When SnO [Pmn2_1] is calculated with GW (G₀W₀@r2SCAN), the theoretical E_gap is 2.26 eV. When SnO (P4/nmm) is measured, the band gap is 0.7 eV (indirect, approximate).
When Cu2CdGeS3Se [Cm] is calculated with HSE06 hybrid DFT, the theoretical E_gap is 1.46 eV.
We ran r2SCAN meta-GGA on MoB2 [I4_1/amd] and found that its theoretical E_gap is 0.00 eV. As measured, MoB2 (hexagonal, P6/mmm) has a band gap of 0 eV (metallic, no gap).
We ran PBE0 on In3AlN3As [Cm] and found that its theoretical E_gap is 1.25 eV.